DFT results

At the PBE+D3(BJ)-ATM level, MoSi2-type Au2Al (I4/mmm) (at 16 GPa) (remark: without LO-TO splitting) shows a highest Γ-point phonon frequency of 257 cm^-1.